Q: What does RPBE//rev-vdW-DF2 give for the reaction SiH2Cl2* → SiH2Cl* + Cl* on Ru(0001) (remark: it probably has a faster way to split; no saddle was found on the path; a reactant or product has no intact minimum)?
A: The top of the proposed energy profile, with the gas-phase reactant as the zero of energy is 0.40 eV.